| compound | symmetry | system | theory | remark | result |
|---|---|---|---|---|---|
| Y4CNSe2 | No. 10 | S_N center, 1 in 4 | r²SCAN | - | substitution energy E_sub -0.83 eV |
| BaIn2Te4 | I422 | neutral Te vacancy, 28-atom cell, from the pure elements | r²SCAN | - | ΔEf 1.99 eV |
| MgSnSi2O6 | No. 15 | (0 0 1) facet, 5.1 Å film | r²SCAN | - | surface energy γ 0.70 J/m² |
| La2WN4 | Fddd | (010) surface, 5.3 Å film | HISS | - | calculated E_gap 2.64 eV |
| AgBiF4 | No. 123 | - | HSE06 | - | unit cell dimension a 3.971 angstrom; c lattice constant 5.908 angstrom; mass density 7.003 g cm⁻³; average nearest-neighbor distance 2.412 angstrom; closest atom–atom distance 2.379 angstrom |
| Zr2TiO6 | No. 136 | (0 0 1) facet, 14.1 Å film | PBEsol | - | surface energy γ 1.92 J/m² |
| SrAu2Ag2 | No. 139 | - | HISS | - | density of states within about 0.4 eV of the Fermi energy 0.286 states/eV per atom |
| Cu5Co2PtNi6 | Cm | - | PET-OMat-S (machine-learned potential) | - | elastic Debye temperature θD 376.4 K |
| CsRbBr2F2 | I4mm | (100) surface, 6.2 Å film | HSE06 | - | ionisation energy 5.39 eV |
| IrAu2Zn5 | No. 139 | (1 0 0) facet, 6.0 Å film | r²SCAN+SOC | doubtful: the cells may differ in a second way, such as a distortion that only some of them made, so their differences needn't come from the stated change | work function Φ 4.61 eV |
| YTi2Ni9 | R-3m | - | PBEsol | - | elastic Debye temperature θD 451.9 K |
| Nb2NiSi2 | Immm | V substituting for Nb, 25% V | TM | - | density of states within about 0.4 eV of the Fermi energy 0.406 states/eV per atom |
| Co2WGe2 | Fmmm | - | HSE06 | - | density of states within about 0.4 eV of the Fermi energy 0.460 states/eV per atom; VRH shear modulus G 62.89 GPa; Hill-averaged Young's modulus 172.5 GPa; Poisson's ratio νH in the Hill approximation 0.371; polycrystalline longitudinal sound velocity 5.204 km s⁻¹; shear sound speed (polycrystalline) 2.354 km s⁻¹ |
| Pd2Ni2AgIn5 | No. 156 | (11-20) facet, 8.8 Å film | optPBE-vdW | - | density of states within about 0.2 eV of the Fermi energy 0.561 states/eV per atom |
| Hf2TiSe4Te2 | No. 12 | - | HSE06+D3(BJ) | - | calculated E_gap 0.00 eV |
| Au5In3 | No. 63 | Zn_In center (7-fold site), 1 in 12 | PBEsol | - | unit cell dimension a 8.691 angstrom; b 7.207 angstrom; c lattice constant 9.782 angstrom; average distance from the dopant site to its 7 nearest neighbors 2.751 angstrom; volumetric strain based on volume per atom -2.553 % |
| Ba2Zn | No. 140 | - | SevenNet-l3i5 (machine-learned potential) | - | lowest zone-center optical phonon frequency (negative if imaginary) 29.12 1/cm |
| WTiSn2S8 | No. 12 | S_i[0] center, 24-atom cell, from the pure elements | rVV10 | doubtful: it includes the strain energy of another functional's geometry | ΔEf 2.00 eV |
| Ag2La4HgSn | No. 47 | - | HSE06 | - | density of states within about 0.4 eV of the Fermi energy 0.740 states/eV per atom; VRH shear modulus G 20.38 GPa; Hill-averaged Young's modulus 54.04 GPa; max. Γ phonon freq. (computed cell) 138.2 1/cm; Poisson's ratio νH in the Hill approximation 0.326; polycrystalline longitudinal sound velocity 3.197 km s⁻¹ |
| LiLuTe2 | No. 164 | (11-20) facet, 6.3 Å film | TASK | - | ionisation energy 5.24 eV |
| Mg2Sc6N | No. 225 | - | MACE-MPA-0 (machine-learned potential) | - | lowest zone-center optical phonon frequency (negative if imaginary) 45.27 1/cm |
| Ca3Mg4Y2 | - | film with its surfaces parallel to the (0001) planes, about 10 Å thick (on the ordered crystal's own axes), with Sr for the outermost Ca | PBEsol | - | work function Φ 2.25 eV |
| AlGaSSe2 | No. 9 | - | r²SCAN | - | reciprocal of the direction-averaged inverse hole effective mass 1.189 m0; VRH shear modulus G 22.53 GPa; Hill-averaged Young's modulus 55.17 GPa; Ga2SSe2–Al2SSe2 mixing energy (Imm2 endmembers as reference) 2.750 meV per atom; Poisson's ratio νH in the Hill approximation 0.224; polycrystalline longitudinal sound velocity 4.021 km s⁻¹ |
| CoCu2 | P2/m | - | LDA | - | magnetic moment 0.52 μB/atom |